First-principles data

Within r²SCAN, cubic MgPtCd4 (No. 216) is found to have a net spin moment of 0.0 μB per atom.

Within r²SCAN, tetragonal Mn5Ge3N8 (No. 81) is found to have an energy above the convex hull of competing phases of 56 meV per atom and a density of states at the Fermi level of 0.11 per eV per atom.

monoclinic Cs3AgCl4 (No. 5) was studied in r²SCAN, where its average volume per atom equals 33 A^3/atom.

Experimentally, KTl (Cmce) has a formation enthalpy of -13.5 kcal/mol (298 K). KTl (R-3) was studied in the learned potential PET-MAD, at its own relaxed structure and not DFT's, where its MLIP-relaxed volume equals 44.09 A^3/atom, its MLIP formation energy (MLIP-relaxed structures) equals -0.115 eV/atom and its ML-potential decomposition energy (negative if stable, all structures relaxed with the same potential) equals 90 meV per atom.